Calculations on an ultrathin sheet of titanium tin sulfide TiSnS4 with PBE yield a valence band maximum below the vacuum level of 6.39 eV.